We ran LDA on the Hf3Ir2CuAl3 (10-10) surface [P-62m, No. 189] (thickness t = 6.2 Å) (remark: doubtful) and found that its density of states within about 0.2 eV of the Fermi level is 0.708 states/eV per atom.